At the r2SCAN level, Ti4InC2S (space group #187) shows a ρ of 5.47 g cm⁻³, an energy relative to competing phases of -2 meV per atom, a cohesive energy of the solid of 6.03 eV atom⁻¹ and a density of states at the Fermi level of 0.26 per eV per atom.